r²SCAN gives an Ga atom dissolved interstitially in amorphous TaB<sub>2</sub> (atom relaxed after insertion at the largest voids, unweighted mean over sites) (remark: a learned potential made the glass) a Q<sub>B</sub>(Ga), relaxed site of 0.12 e, a V<sub>Bader</sub>(Ga) at the energy minimum of 12.5 Å3, a magnetic moment on Ga at its relaxed site of 0 μB and a first-neighbour distance of the Ga atom at its local energy minimum of 2.06 Å.
r2SCAN on r2SCAN+rVV10 geometries predicts that a surface Ga atom (bonded to 3 As, and to F of the adsorbate; 0.3 Å below the adsorbate-free surface's top heavy atom) beside the adsorbed product of the step WF6 → WF5* + F* on bare GaAs(110) surface (adsorbed at a surface density of 0.74 × 10¹⁴ per cm²) (remark: the product may have lower forms) has a Bader atomic charge q(Ga) in the electronic ground state of 1.07 e.
r²SCAN predicts that a Ga dopant on a Hf site in HfC (No. 225) has a q<sub>Bader</sub>(Ga) of 1.37 e, a μ(Ga) of 0 μB, a V<sub>rel</sub> of -1.9 Å3 and a minimum Ga-C distance of 2.34 Å.
r²SCAN gives a Ga dopant on a Zr site adjacent to an Al dopant on a Zr site in monoclinic ZrO<sub>2</sub> (No. 14) (charge -2, atom: Ga with 5 O at 1.92 to 2.06 Å, part of the defect) a ground-state q<sub>Bader</sub>(Ga) of 1.96 e.
r²SCAN gives a N interstitial adjacent to a Ga dopant on an Al site in w-AlN (charge +3, atom: Ga with 3 N at 1.86 to 1.87 Å, part of the defect) a ground-state q<sub>Bader</sub>(Ga) of 1.54 e.
r2SCAN on r2SCAN+rVV10 geometries predicts that a Ga atom (in C4H10Ga; bonded to 2 C, and to 2 O of the surface) of the adsorbed product of the step O-H* + GaEt3 → O-GaEt2* + C2H6 on hydroxylated rutile SnO<sub>2</sub>(110) with terminal OH groups at 4.7 per nm² and bridging OH groups at 4.7 per nm² (adsorbed at a surface density of 0.78 × 10¹⁴ per cm²) (remark: the product may have lower forms) has a Bader atomic charge q(Ga) in the electronic ground state of 1.46 e, a final-state partial charge on Ga from Bader analysis, including the charge of the core hole of 1.75 e and an adsorbate Bader electron gain in the core-hole state (overstates charge transfer) of 0.25.
r²SCAN gives interstitial Ga (Ga<sub>i</sub>) diffusion in ZrN (No. 225) a QTAIM charge of Ga in the ground-state configuration of -0.92 e, a μ(Ga) in the lowest-energy state of 0 μB, a defect-induced volume change upon relaxation, lowest-energy state of 23.9 Å3 and a shortest Ga-N distance in the lowest-energy state of 1.85 Å.
r²SCAN predicts that F in an interstitial position adjacent to a Zn dopant on a Ga site in alpha-GaN (charge state 0) has an average Bader charge of 2 Ga atoms 3.1 Å from the defect center of 1.65 e, an average Bader charge of 2 Ga atoms 3.3 Å from the defect center of 1.61 e, a net Bader charge of one gallium atom located 3.4 Å from the centre of the defect of 1.61 e, a net Bader charge of one nitrogen atom located 3.4 Å from the centre of the defect of -1.60 e, an average Bader charge of 2 Ga atoms 3.6 Å from the defect center of 1.60 e and a net Bader charge of one nitrogen atom located 3.6 Å from the centre of the defect of -1.61 e.
r2SCAN on r2SCAN+rVV10 geometries gives a surface Ga atom (bonded to 3 O, and to F of the adsorbate; 0.1 Å above the adsorbate-free surface's top heavy atom) beside reacted MoF6 (split into F4Mo (on Ga and O) and 2 × F (on Ga)) on bare β-Ga2O3(010) (coverage 0.73 per nm²) (remark: the surface is metastable, as it has a lower form; other products may be lower) a Bader atomic charge q(Ga) in the electronic ground state of 1.91 e and a final-state partial charge on Ga from Bader analysis, including the charge of the core hole of 2.31 e.
r2SCAN on r2SCAN+rVV10 geometries gives a Ga atom (in C6H18ClGaSbSi2; bonded to Cl and Sb, and to 2 O of the surface) of the adsorbed product of the step O-GaCl2* + Sb(SiMe3)3 → O-GaCl(Sb(SiMe3)2)* + SiMe3Cl (earlier: GaCl3 monomer binds at O-H and loses Cl as HCl) on hydroxylated α-cristobalite SiO<sub>2</sub>(101) (single silanols, 4.9 OH/nm²) (adsorbed at a surface density of 0.61 × 10¹⁴ per cm²) (remark: the product may have lower forms) a Bader atomic charge q(Ga) in the electronic ground state of 1.28 e.
r²SCAN gives an extra Ga atom in amorphous Ta39Al14N47 (relaxed from the largest voids, mean over sites) (remark: a learned potential made the glass) a Q<sub>B</sub>(Ga), relaxed site of 0.14 e, a V<sub>Bader</sub>(Ga) at the energy minimum of 14.1 Å3, a magnetic moment on Ga at its relaxed site of 0 μB and a first-neighbour distance of the Ga atom at its local energy minimum of 2.05 Å.
r²SCAN gives Ga on Hf's site in HfN (Fm-3m) a q<sub>Bader</sub>(Ga) of 1.59 e, a μ(Ga) of 0 μB, a V<sub>rel</sub> of -2.2 Å3 and a minimum Ga-N distance of 2.19 Å.